DFT results

## NbO$_{2}$ [C2, no. 5], temperature: 300 K
r2SCAN results
third-order force as a percentage of the second-order force for classical thermal displacements: 16
percent of heat-carrying phonon scattering due to four-phonon processes: 4
coherence contribution to lattice thermal conductivity in percent: 4

## CaPtIn$_{2}$ [Cmcm, no. 63]
r2SCAN results
median phonon energy weighted by contribution to the resistivity at 77 K: 10 meV